1. Fe1 Ru1 in Cmmm: GGA-PBEsol electronic DOS in a window of about ±0.2 eV centered on the Fermi energy 1.324 states/eV per atom, ⟨vF⟩ 3.660 10⁵ m/s, spin polarisation near the Fermi level -2.40 %, max. atomic spin moment ms 2.499 Bohr magnetons